Calculated properties

With CCSD(T)//ωB97X-D3(BJ), we obtain for the gas-phase ion-pair formation e⁻ + AlBr3(PMe3) → AlBr2(PMe3)⁺ + Br⁻ + e⁻ (remark: not checked against measurements) a thermochemical threshold energy at 0 K of 6.90 eV. Calculations on an ordered monolayer of the thiol C6H6S (R-SH → RS* + H*, R = phenyl, H* on a surface anion) on pristine GaN(10-10) with optB88-vdW on rev-vdW-DF2 geometries (remark: this kind of calculation missed its lab check) yield a packing density with the lowest energy per molecule (out of 2.43, 3.04 and 4.06) of 2.43 molecules/nm². With DFT (r2SCAN), we obtain for a complex of Hf-site Sr and Hf-site Si in ordered Hf$_{0.5}$Zr$_{0.5}$O$_{2}$ [#7] (polar orthorhombic phase, Hf and Zr in alternate (001) planes, charge -2, C1 symmetry, local vibrational mode: the highest of 3) a share of the mode's kinetic energy (on an O 1.66 Å from the defect's Si, the higher in share of 2 such) of 0.43, a share of the mode's kinetic energy (on an O 1.66 Å from the defect's Si, the lower in share of 2 such) of 0.26 and a share of the mode's kinetic energy (on the defect's Si) of 0.22. With transition-state theory on rev-vdW-DF2 with r²SCAN+rVV10's prefactor, we obtain for an individual indium atom on otherwise adsorbate-free NiSi(010) (Pnma indexing, smallest lattice constant b) (remark: the same calculation in r2SCAN+rVV10 missed its lab check on barriers; probably depends on the cell's size; the thin slab distorts; the surface is metastable, as it has a lower form) a rate per path of hopping in the easiest direction (25 °C) of 120000 s⁻¹, a rate per path of hopping in the easiest direction (100 °C) of 3.5e+06 s⁻¹, a rate per path of hopping in the easiest direction (250 °C) of 1.6e+08 s⁻¹ and a rate per path of hopping in the easiest direction (400 °C) of 1.3e+09 s⁻¹.